Computed values

tetragonal HgRh2Gd2(100) slab in P4/mbm, no. 127 | r²SCAN+rVV10 | work function φ 3.79 eV